Calculated properties

Within r2SCAN, purple plague (AuAl2) [No. 225] (biaxial ε_∥ = +1.2%, (001) plane) (remark: without LO-TO splitting) is found to have a highest Γ-point phonon frequency of 274 1/cm.

Within r2SCAN, Ag1 Se2 Y1 [No. 12] (remark: without LO-TO splitting) is found to have a highest Γ-point phonon frequency of 204 1/cm.

Within WC, Au2 La1 P2 Sr1 [No. 164] (remark: without LO-TO splitting) is found to have a highest Γ-point phonon frequency of 275 1/cm.

Within PBEsol, HfNi5 [Cmmm] (+3% biaxial strain in the (100) plane, other dimensions held) (remark: without LO-TO splitting) is found to have a highest Γ-point phonon frequency of 236 1/cm.

Within GFN1-xTB (tight binding), Al4 As2 P1 Sb1 [No. 121] (remark: without LO-TO splitting) is found to have a highest Γ-point phonon frequency of 416 1/cm.

Mo1 Pd4 [No. 166] (biaxial ε_∥ = -0.75%, (0001) plane) was studied in SevenNet-0 (machine-learned potential) (remark: without LO-TO splitting), where its highest Γ-point phonon frequency equals 232 1/cm.

Within PBEsol, As2 Ga3 In2 Sb3 [No. 160] (biaxial ε_∥ = -0.5%, (10-10) plane) (remark: without LO-TO splitting) is found to have a highest Γ-point phonon frequency of 247 1/cm.

SnSSe [P63mc] was studied in HSE06+D3(BJ) (remark: without LO-TO splitting), where its highest Γ-point phonon frequency equals 343 1/cm.